Simulation summary

According to Stillinger-Weber (force field), zinc-blende CdTe (space group F-43m) (-0.5% uniaxial strain along [111]) has an energy relative to the unstrained cell of 0.158 meV/atom and a uniaxial stress, positive in tension of -0.298 GPa.
According to r²SCAN+rVV10, orthorhombic WO₂Cl₂ (space group #26) (-3% biaxial strain in the (100) plane, other dimensions held) has an energy relative to the unstrained cell of 25.19 meV/atom and a mean in-plane stress, positive in tension of -6.573 GPa.
At the optB88-vdW level, LuCuO2 (space group P63/mmc) (-1.5% biaxial strain in the (10-10) plane, other dimensions held) shows an energy relative to the unstrained cell of 7.005 meV/atom and a mean in-plane stress, positive in tension of -5.307 GPa.
At the MACE-MPA-0 (machine-learned potential) level, rhombohedral YScIn₂N₄ (space group #166) (+0.8% uniaxial strain along [0001]) shows an energy relative to the unstrained cell of 0.482 meV/atom and a uniaxial stress, positive in tension of 1.500 GPa.